Li3 P2 Pr1 [P-3m1, no. 164] / DFT-HSE06 (remark: 4f levels left out) / theoretical band gap: 0.65 eV
Cu2 Mg2 Pd1 [R-3m, no. 166] / DFT-r2SCAN / volume: 14.7 Å³/atom
Bi1 O6 Pt3 [Cmmm, no. 65] / DFT-r2SCAN / mean Bader charge (Bi): 1.95 e / mean Bader charge (Pt): 1.27 e / mean Bader charge (O): -0.96 e
CaFe5O7 [P21/m] / DFT-HSE06 / theoretical band gap: 1.05 eV
O6 Pt1 Ta1 Zn1 [P4_2nm, no. 102] / DFT-r2SCAN / bulk modulus: 204 GPa
Mn2 O6 V1 [P4_2/mnm, no. 136] / DFT-HSE06 / theoretical least direct gap: 1.69 eV
Au1 Ca1 Sr1 [I4mm, no. 107] / DFT-r2SCAN / mean Bader charge (Sr): 1.13 e / mean Bader charge (Ca): 0.86 e / mean Bader charge (Au): -1.99 e
Ir1 Nb6 Ta1 [Cmmm, no. 65] / DFT-r2SCAN / theoretical band gap with spin-orbit coupling: 0.00 eV